Compound  Space group  Case  Functional  Remark  Result  expt.
NiAg8In5  Amm2  -0.5% biaxial strain in the (001) plane  r2SCAN meta-GGA  -  density of electronic states g(E) within roughly 0.4 eV on either side of the Fermi level 0.324 states/eV per atom; E(ε) − E(0) 0.365 meV per atom; mean in-plane normal stress in the tension-positive convention -0.677 GPa  -
Bi₂Ge₃S₃Te₃  R3m  -  r2SCAN+rVV10  -  density of electronic states g(E) within roughly 0.4 eV on either side of the Fermi level 0.240 states/eV per atom  -
Mg₃IrO₆  R3̄  (0001) biaxial strain, ε = +1%  OFR2  -  density of electronic states g(E) within roughly 0.4 eV on either side of the Fermi level 0.623 states/eV per atom  -
Mo2InGaO8  Imm2  +4.5% shear strain between [001] and [010]  MS-B86bl  -  density of electronic states g(E) within roughly 0.4 eV on either side of the Fermi level 0.252 states/eV per atom; spin polarization near the Fermi level 71.36 %; largest atomic spin magnetic moment 1.214 Bohr magnetons  -
Ga₆IrTeSe  P6̄2c  -  DFT (PBEsol)  doubtful  density of electronic states g(E) within roughly 0.4 eV on either side of the Fermi level 0.315 states/eV per atom  -
Fe₂Pt₂Pd₅  C2/m  collinear AFM, moments changing sign from one (110) plane to the next  DFT (PBEsol)  -  density of electronic states g(E) within roughly 0.4 eV on either side of the Fermi level 1.104 states/eV per atom; largest atomic spin magnetic moment 3.102 Bohr magnetons; energy difference E − E(FM start) 114.8 meV per Fe atom  -
Au₇Cu₂In₂  Immm  (001) biaxial strain, ε = +1.5%  DFT (PBEsol)  -  density of electronic states g(E) within roughly 0.4 eV on either side of the Fermi level 0.318 states/eV per atom; E(ε) − E(0) 3.260 meV per atom; mean in-plane normal stress in the tension-positive convention 2.006 GPa  -
Sn5Ge6C  P3m1  -  MS-PBEl  -  density of electronic states g(E) within roughly 0.4 eV on either side of the Fermi level 0.177 states/eV per atom  -
Nb₁₀W  C2/m  -  DFT-LDA  -  density of electronic states g(E) within roughly 0.4 eV on either side of the Fermi level 1.319 states/eV per atom  -
Zr₃ScS₄  Pm3̄m  -  r2SCAN meta-GGA  -  density of electronic states g(E) within roughly 0.4 eV on either side of the Fermi level 0.652 states/eV per atom  -
WV₂CN₂  Fmmm  lattice fixed to that of CrV₂CN₂  rev-vdW-DF2  -  density of electronic states g(E) within roughly 0.4 eV on either side of the Fermi level 0.710 states/eV per atom  -
MnRh  Pm3̄m  spin spiral, turn angle 120°  DFT-LDA  -  density of electronic states g(E) within roughly 0.4 eV on either side of the Fermi level 1.025 states/eV per atom; largest atomic spin magnetic moment 3.297 Bohr magnetons; energy relative to the ferromagnetically initialized state -9.235 meV per Mn atom  MnRh (tetragonal CuAu (L1_0) type, P4/mmm): ordered moment = 2.3 μB (for Mn, 77 K, neutron diffraction)
Pb₅Si₄C₃  Pm  external pressure of 2 GPa  DFT-LDA  -  density of electronic states g(E) within roughly 0.4 eV on either side of the Fermi level 0.262 states/eV per atom  -
PdTa₂O₆  P4₂/mnm  -  EV93  doubtful: a missing or small moment may come from starting with too little spin, or none  density of electronic states g(E) within roughly 0.4 eV on either side of the Fermi level 0.484 states/eV per atom  -
Y₂NiGe₃  P6/mmm  -  DFT (PBEsol)  -  density of electronic states g(E) within roughly 0.4 eV on either side of the Fermi level 0.393 states/eV per atom  -
Sr₂Mg₂SiGa  P2₁/m  -  HSE06 hybrid DFT  -  density of electronic states g(E) within roughly 0.4 eV on either side of the Fermi level 0.324 states/eV per atom  -
Ti₂Pt₃S₃Se₇  P3m1  external pressure of 1 GPa  rev-vdW-DF2  -  density of electronic states g(E) within roughly 0.4 eV on either side of the Fermi level 0.332 states/eV per atom  -
Ti2Nb4Mo8AlAg  C2/m  -0.8% uniaxial strain along [100]  DFT (PBEsol)  -  density of electronic states g(E) within roughly 0.4 eV on either side of the Fermi level 0.970 states/eV per atom; E(ε) − E(0) 0.783 meV per atom; uniaxial tensile stress (negative in compression) -1.852 GPa  -
Nb7Ni  R-3m  +1% uniaxial strain along [11-20], other dimensions held  r2SCAN meta-GGA  -  density of electronic states g(E) within roughly 0.4 eV on either side of the Fermi level 0.952 states/eV per atom; E(ε) − E(0) 1.227 meV per atom; uniaxial tensile stress (negative in compression) 2.308 GPa  -
MnCo₂Pt₉  P4/mmm  -  HSE06 hybrid DFT  -  density of electronic states g(E) within roughly 0.4 eV on either side of the Fermi level 0.541 states/eV per atom; spin polarization near the Fermi level -3.37 %; largest atomic spin magnetic moment 4.340 Bohr magnetons  -
CrGeAl₂  I4/mmm  applied [100]–[001] shear of +5.4%  MS-B86bl  -  density of electronic states g(E) within roughly 0.4 eV on either side of the Fermi level 0.444 states/eV per atom; largest atomic spin magnetic moment 2.520 Bohr magnetons  -
Y₈Se₃  R3̄m  -  DFT-LDA  -  density of electronic states g(E) within roughly 0.4 eV on either side of the Fermi level 1.093 states/eV per atom  -
Ti₇Ni₆  R3̄m  -  BEEF-vdW  -  density of electronic states g(E) within roughly 0.4 eV on either side of the Fermi level 1.254 states/eV per atom  -
C8H6N2O2Te4  P-1  at 1.5 GPa  vdW-DF-cx  -  density of electronic states g(E) within roughly 0.4 eV on either side of the Fermi level 0.075 states/eV per atom  -
CuTiN₂  Pnma  -  r2SCAN meta-GGA  -  density of electronic states g(E) within roughly 0.4 eV on either side of the Fermi level 0.251 states/eV per atom  -
USn3  P4/mmm  -  HSE06 hybrid DFT  -  density of electronic states g(E) within roughly 0.4 eV on either side of the Fermi level 0.438 states/eV per atom; largest atomic spin magnetic moment 2.509 Bohr magnetons  -
epsilon-cobalt  P4₁32  (110) biaxial strain, ε = -4.5%  DFT (PBEsol)  -  density of electronic states g(E) within roughly 0.4 eV on either side of the Fermi level 1.057 states/eV per atom; spin polarization near the Fermi level -56.80 %; largest atomic spin magnetic moment 1.712 Bohr magnetons; E(ε) − E(0) 60.25 meV per atom; mean in-plane normal stress in the tension-positive convention -20.83 GPa  unstrained Co (P63/mmc): ordered moment = 1.72 μB (for Co, 0 K, neutron diffraction)
BaNbP₂O₈  P3̄m1  -  TM  doubtful: a missing or small moment may come from starting with too little spin, or none  density of electronic states g(E) within roughly 0.4 eV on either side of the Fermi level 0.379 states/eV per atom  -
Ba4IrS6  R-3c  -  r2SCAN meta-GGA  -  density of electronic states g(E) within roughly 0.4 eV on either side of the Fermi level 0.592 states/eV per atom  -
Ti₆Mo₇  R3̄m  -  DFT (PBEsol)  -  density of electronic states g(E) within roughly 0.4 eV on either side of the Fermi level 1.021 states/eV per atom  -
MgY₂Ni₉  R3m  (101̄0) biaxial strain, ε = -1.5%  DFT (PBEsol)  -  density of electronic states g(E) within roughly 0.4 eV on either side of the Fermi level 1.003 states/eV per atom; spin polarization near the Fermi level -14.43 %; largest atomic spin magnetic moment 0.215 Bohr magnetons; E(ε) − E(0) 4.853 meV per atom; mean in-plane normal stress in the tension-positive convention -4.002 GPa  -
Zr₁₀MnW  P1̄  -  DFT (PBEsol)  -  density of electronic states g(E) within roughly 0.4 eV on either side of the Fermi level 1.277 states/eV per atom; Voigt–Reuss–Hill shear modulus 36.69 GPa; polycrystalline Young's modulus (Hill) 98.60 GPa; ν_VRH 0.344; polycrystalline longitudinal sound velocity 4.451 km s⁻¹; transverse acoustic velocity v_T in polycrystalline form 2.172 km s⁻¹  -